Calculated properties

1. Hf<sub>5</sub>Sn<sub>2</sub>Te<sub>4</sub>S<sub>8</sub> (C2/m): DFT-HSE06 calculated least direct gap 0.99 eV
2. RbTlTa<sub>2</sub>O<sub>6</sub> (Fm-3m): HSEsol calculated least direct gap 1.71 eV, density 9.67 g/cm³, energy above competing phases 63 meV/atom